With rev-vdW-DF2, we obtain for the reaction SiH4* + F* → SiH3* + HF* on Si-terminated C54-TiSi2(111) precovered with 15.4 F per nm² (1.36 nm² cell) (remark: the layer has a lower arrangement that the search missed; the surface itself rearranges; the layer rearranges into a lower form than its reference; may include a further rebuilding of the surface; a lower path may have been missed) a Si–H distance in the transition state, breaking bond of 1.89 angstrom, a forming H-F bond distance at the TS of 1.18 angstrom, an absolute value of the transition-state imaginary frequency, frozen slab of 767 cm⁻¹ and a q_ads(TS), net Bader charge of -0.17 e.
With rev-vdW-DF2, we obtain for SiH3N(CH3)2* → SiH2N(CH3)2* + H* on Si-terminated IrSi(011) (b < a < c) with 7.6 Cl nm⁻² preadsorbed (1.57 nm² cell) (remark: the layer rearranges into a higher form than its reference, and a lower one may exist) a Si–H distance in the transition state, breaking bond of 1.61 angstrom, an absolute value of the transition-state imaginary frequency, frozen slab of 51 cm⁻¹, a q_ads(TS), net Bader charge of 0.05 e and a ZPE difference between transition state and initial state of 0.06 eV.
Calculations on the reaction SiH4* → SiH3* + H* on Si-terminated CoSi2(111) precovered with 3.4 acac per nm² (1.49 nm² cell, acac: acetylacetonate) with rev-vdW-DF2 (remark: the layer has a lower arrangement that the search missed; the surface itself rearranges; counts from the reactant's rearranged layer; the top may be too high, as its layer is in a higher form than the reactant's) yield a Si–H distance in the transition state, breaking bond of 1.64 angstrom, an absolute value of the transition-state imaginary frequency, frozen slab of 408 cm⁻¹, a q_ads(TS), net Bader charge of -0.22 e and a ZPE difference between transition state and initial state of -0.04 eV.